Computed values

An In atom (with a share of the trapped electrons; neighbours O at 2.22, 2.31, 2.36 and 2.43 Å; nearest metal Zn at 2.96 Å; 2.47 Å from the defect) at interstitial H (charge -1; as a hydroxyl; nearest metals Zn at 2.4 Å, In at 2.5 Å, In at 2.5 Å, In at 2.6 Å and Ga at 2.9 Å) in reduced-density amorphous InGaZnO4 (ρ = 5.53 g cm⁻³) was studied in LAK ΔSCF on r²SCAN geometries (remark: not checked against measurements; a learned potential made the glass; it may ionize in a larger cell; metals trap two of the electrons, and in HSE06 such forms are almost never as stable as charge +1; without the cell's charged background, about 0.2 eV higher per unit of positive charge), where its In 3d XPS binding energy shift vs. the mean over In atoms in the defect-free film equals -0.86 eV.